r²SCAN predicts that Ra3SrSe4 (Cmmm) has a volume of 37.8 Å³ per atom.
MACE-MPA-0+D3(BJ) (machine-learned potential) predicts that Cd2SiO4 (I-42m) has a volume of 15.6 Å³ per atom.
LDA predicts that Cs3TlIn2O6 (C2/m) has a volume of 16.9 Å³ per atom.
MACE-MPA-0 (machine-learned potential) gives ZrPd2Zn (I4/mmm) a volume of 16.5 Å³ per atom.
PET-OMat-S+D3(BJ) (machine-learned potential) gives Sb4Se3 (R-3m) (at a pressure of 2 GPa) a volume of 26.1 Å³ per atom.
vdW-DF3-opt1 predicts that KIn2Br3 (Immm) has a volume of 34.5 Å³ per atom.
r²SCAN predicts that LaYGaAl (Amm2) has a volume of 27.0 Å³ per atom.
HISS+SOC predicts that Ag2ZnF4 (I-4) has a volume of 21.2 Å³ per atom.
HSEsol gives SbAsP6 (R3) a volume of 20.7 Å³ per atom.
r²SCAN predicts that Hf2N2S (Immm) has a volume of 16.4 Å³ per atom.
HSE06 predicts that InGa3AsSb3 (Cm) (at a pressure of 3 GPa) has a volume of 22.2 Å³ per atom.
SevenNet-0 (machine-learned potential) predicts that Ba2Bi2O2TeS2 (C2/m) has a volume of 28.6 Å³ per atom.
AM05 gives SrMg2N2 (P-3m1) (-1% biaxial strain in the (0001) plane) a volume of 14.1 Å³ per atom.
PBEsol predicts that NbAgCoNi3 (R3m) has a volume of 12.2 Å³ per atom.
PET-OMAD-S (machine-learned potential) gives ordered Cd0.75Hg0.25Se (P3m1) a volume of 28.3 Å³ per atom.
AM05 predicts that BaSrLa2I10 (C2) has a volume of 39.1 Å³ per atom.
HSE06+D3 predicts that TeAsCl (P63mc) (+1.2% [1-100] uniaxial strain) has a volume of 26.9 Å³ per atom.
MACE-MPA-0 (machine-learned potential) predicts that BaCaS2 (R-3m) has a volume of 28.4 Å³ per atom.
PBEsol gives NbCo (P4/mmm) a volume of 13.6 Å³ per atom.
r²SCAN predicts that BaLa2O4 (Fd-3m) has a volume of 20.6 Å³ per atom.
PBEsol0+SOC predicts that Li4Zr2Se3S3 (Cm) has a volume of 20.9 Å³ per atom.
Stillinger-Weber (force field) predicts that ordered Cd0.5Zn0.5Se (P-4m2) (biaxially strained by +1% in the (001) plane) has a volume of 25.4 Å³ per atom.
r2SCAN+rVV10 predicts that PbCdSe2 (R3m) has a volume of 29.8 Å³ per atom.
rMS-RPBEl predicts that Fr2RhF5 (P4/mmm) has a volume of 25.5 Å³ per atom.